First-principles data

| compound | space group | case | method | result |
|---|---|---|---|---|
| cubic CaAu7 | Fm-3m | neutral point defect Au_i, 32-atom supercell | TPSS | density of states within about 0.4 eV of the Fermi level 0.294 states/eV per atom |
| tetragonal RaCrS2 | P4/nmm | point defect Cl_S (6-fold site), 1/16 substitution | r2SCAN meta-GGA | density of states within about 0.4 eV of the Fermi level 0.192 states/eV per atom; spin polarisation near the Fermi level 96.35 %; net spin moment of the cell 33.01 μB; largest spin moment on one atom 3.844 μB |
| orthorhombic Sc3In5 | Cmmm | - | DFT-LDA | density of states within about 0.4 eV of the Fermi level 0.656 states/eV per atom |
| KTlTe5 | Cm | neutral K vacancy, 28-atom cell | r2SCAN meta-GGA | density of states within about 0.4 eV of the Fermi level 0.368 states/eV per atom |
| trigonal CoSn8 | P31m | - | HSE06 hybrid DFT | density of states within about 0.4 eV of the Fermi level 0.487 states/eV per atom |
| purple plague (AuAl2) | Fm-3m | point defect Ni_Al, 1/16 substitution | HSE06 hybrid DFT | density of states within about 0.4 eV of the Fermi level 0.315 states/eV per atom |
| bcc In | - | - | HSE06 hybrid DFT | density of states within about 0.4 eV of the Fermi level 0.377 states/eV per atom |
| triclinic Au5In6Sb4 | P1 | neutral point defect V_Au (site 5 of 5), 30-atom supercell | r²SCAN+D4 | density of states within about 0.4 eV of the Fermi level 0.373 states/eV per atom |
| CoPTe | Pmn21 | neutral Te-on-P antisite, 24-atom cell | r²SCAN+rVV10 | density of states within about 0.4 eV of the Fermi level 0.343 states/eV per atom |
| rhombohedral Al4N2PAs | R3m | point defect Ge_Al (site 4 of 4), 1/16 substitution | r2SCAN meta-GGA | density of states within about 0.4 eV of the Fermi level 0.134 states/eV per atom |
| rhombohedral Ta4V3C7 | R-3m | point defect P_C (site 4 of 4), P doping level: 14.3% | optB86b-vdW | density of states within about 0.4 eV of the Fermi level 0.512 states/eV per atom |
| tetragonal Nb2Pd | P4/nmm | point defect Cu_Pd, 1/8 substitution | r²SCAN+D3(BJ)-ATM | density of states within about 0.4 eV of the Fermi level 0.789 states/eV per atom |